Computed values

SrAgVTe3 in P21/m, (001) surface, 9.4 Å film / HSE06 / maximum site-projected spin moment: 2.195 Bohr magnetons
CsReCl6, (11-20) film, about 14 Å thick (on the ordered crystal's own axes), with Br for the outermost Cl / PBEsol / maximum site-projected spin moment: 1.274 Bohr magnetons
CaCrF6 in R-3 / r2SCAN+rVV10 / maximum site-projected spin moment: 1.723 Bohr magnetons
FNdSe in P4/nmm, No. 129 / PBEsol / maximum site-projected spin moment: 2.999 Bohr magnetons
F4Rb2V in I4/mmm, No. 139 / r2SCAN+rVV10 / maximum site-projected spin moment: 2.397 Bohr magnetons
bismuth oxyselenide in I4/mmm, No. 139, Si_Se center, 1 in 5 / r²SCAN (remark: doubtful: two programs disagree under PBEsol) / maximum site-projected spin moment: 0.936 Bohr magnetons
Br10CoY6 in P-1, No. 2 / r2SCAN+rVV10 / maximum site-projected spin moment: 0.388 Bohr magnetons
Nb3S6Ti in P6322, No. 182 / r²SCAN / maximum site-projected spin moment: 0.846 Bohr magnetons
WMoVSe6, sheet / HSEsol / maximum site-projected spin moment: 1.202 Bohr magnetons
FeK2O4Tl in I-4, No. 82 / PBEsol0 (remark: not the ground state) / maximum site-projected spin moment: 4.072 Bohr magnetons
CrOF3 in P41 / PBEsol / maximum site-projected spin moment: 0.814 Bohr magnetons
K2NaMnCl6 in I4/m / PBEsol+U / maximum site-projected spin moment: 3.991 Bohr magnetons
Mg3MnO4 in I4/mmm, No. 139, (100) facet, 4.3 Å film / HSE06 (remark: not the ground state) / maximum site-projected spin moment: 4.365 Bohr magnetons
I4MoOTl in P1, No. 1 / LDA (remark: not the ground state; doubtful: the moment doesn't fit the electron count, so bands are partly filled on this k-mesh) / maximum site-projected spin moment: 0.676 Bohr magnetons
Zn2TiO4 in Imma, Li substituting for Zn (4-fold site), 1 in 8 / r²SCAN / maximum site-projected spin moment: 0.155 Bohr magnetons
MnNi2S6 in C2/m, No. 12, sheet, 2 layers / rVV10 / maximum site-projected spin moment: 2.777 Bohr magnetons
Br7Mn2Rb3 in I4/mmm, No. 139 / HSE06 (remark: not the ground state) / maximum site-projected spin moment: 4.669 Bohr magnetons
Br3Cl3Cs2KMo in Fmm2, No. 42 / HSE06 / maximum site-projected spin moment: 2.545 Bohr magnetons
NiO6Sr2U in Fm-3m, No. 225 / r²SCAN / maximum site-projected spin moment: 1.591 Bohr magnetons / Poisson's ratio (Voigt–Reuss–Hill average): 0.321 / longitudinal acoustic velocity (polycrystalline average): 5.481 km s⁻¹ / transverse sound velocity vt of the polycrystalline aggregate: 2.812 km s⁻¹ / θD^el: 392.6 K
Br6Cs2FeNa in I4/mmm, No. 139 / r2SCAN+rVV10 (remark: not the ground state) / maximum site-projected spin moment: 4.004 Bohr magnetons
CrHf5N6 in P2/m, No. 10, N_i× center, 24-atom cell / HSE06 (remark: doubtful: the result may have an error that comes from the set-up or the analysis) / maximum site-projected spin moment: 2.154 Bohr magnetons
Ge2OF4 in Cc, neutral H interstitial, 28-atom cell / r2SCAN+rVV10 (remark: doubtful: the result may have an error that comes from the set-up or the analysis) / maximum site-projected spin moment: 0.169 Bohr magnetons
La2CoPtO6 in P21/c, (010) surface, 8.7 Å film / HSE06 / maximum site-projected spin moment: 2.941 Bohr magnetons
wolframite-type scandium tantalate in P2/c, No. 13, Re_Sc center, 1 in 4 / r²SCAN (remark: doubtful: two programs disagree under PBEsol) / maximum site-projected spin moment: 1.708 Bohr magnetons
MoSe10Ta3V in R3m, No. 160 / HSEsol / maximum site-projected spin moment: 1.303 Bohr magnetons
Ir2O6Y in P-31m, No. 162 / HSE12s (remark: not the ground state) / maximum site-projected spin moment: 0.775 Bohr magnetons
Br6HfV in P-31m, No. 162 / r²SCAN / maximum site-projected spin moment: 2.553 Bohr magnetons
CrLa2O6Zn in R-3, No. 148, (11-20) facet, 11.1 Å film / HSE06 / maximum site-projected spin moment: 2.540 Bohr magnetons
CrKSeTe in R3m, No. 160 / r²SCAN / maximum site-projected spin moment: 3.241 Bohr magnetons
H3ILiN in P21, No. 4, V_H× center (site 3 of 3), 24-atom cell / PBEsol+D3(BJ) (remark: doubtful: differences from other cells or methods may come from unequal k-meshes, smearings or other settings) / maximum site-projected spin moment: 0.312 Bohr magnetons
wolframite-type magnesium molybdate in P2/c, No. 13, Zr_Mg center, 1 in 4 / r²SCAN (remark: doubtful) / maximum site-projected spin moment: 0.513 Bohr magnetons
In2MnS6Zr2 in C2/m, No. 12 / PBEsol (remark: not the ground state; doubtful: the moment doesn't fit the electron count, so bands are partly filled on this k-mesh) / maximum site-projected spin moment: 4.105 Bohr magnetons